Computed values

Within r2SCAN meta-GGA, monoclinic intermetallic Pd8Au2Al (space group C2/m, No. 12) is found to have a magnetic moment of 0.00 Bohr magnetons per atom. Within r2SCAN meta-GGA, monoclinic Ga10Ge2O19 (space group Pm, No. 6) is found to have a magnetic moment of 0.00 Bohr magnetons per atom.